Calculations on Ge on C's site next to N on C's site in C [Fd-3m] (charge -1, Cs symmetry, atom: the defect's N, with 2 C and 1 Ge as neighbours) with DFT-r2SCAN yield a largest principal self-force constant with all other atoms frozen of 68.2 eV/Å², an on-site IFC (intermediate axis, other atoms fixed) of 61.3 eV/Å² and a self-force constant along the softest principal axis with the rest of the lattice frozen of 18.2 eV/Å².

Calculations on C on O's site next to Si on Zr's site in monoclinic ZrO2 [P21/c] (charge +3, at a 3-fold site of O, C1 symmetry, atom: the defect's Si, with 4 O and 1 C as neighbours) with DFT-r2SCAN yield a largest principal self-force constant with all other atoms frozen of 40.6 eV/Å², an on-site IFC (intermediate axis, other atoms fixed) of 29.3 eV/Å² and a self-force constant along the softest principal axis with the rest of the lattice frozen of 20.0 eV/Å².

Calculations on Sc on Al's site next to interstitial N in wurtzite AlN [P63mc] (charge 0, Cs symmetry, atom: the defect's N, with 1 N, 2 Al and 1 Sc as neighbours) with DFT-r2SCAN yield a largest principal self-force constant with all other atoms frozen of 51.6 eV/Å², an on-site IFC (intermediate axis, other atoms fixed) of 15.3 eV/Å² and a self-force constant along the softest principal axis with the rest of the lattice frozen of 9.96 eV/Å².

With DFT-r2SCAN, we obtain for the arsenic–boron complex (As(Ge)–B(Ge)) in germanium (at the measured lattice, charge 0, C3v symmetry, atom: the defect's B, with 3 Ge and 1 As as neighbours) a largest principal self-force constant with all other atoms frozen of 11.0 eV/Å², an on-site IFC (intermediate axis, other atoms fixed) of 11.0 eV/Å² and a self-force constant along the softest principal axis with the rest of the lattice frozen of 8.32 eV/Å².